Calculated properties

LDA predicts that TaTe2 in P63/mmc has a lowest optical phonon at the zone centre (negative if imaginary) of 28.21 cm⁻¹.

LDA gives TaMoCo6 in P-6m2 (remark: doubtful: it includes the strain energy of another functional's geometry) a formation energy of -0.2 eV/atom.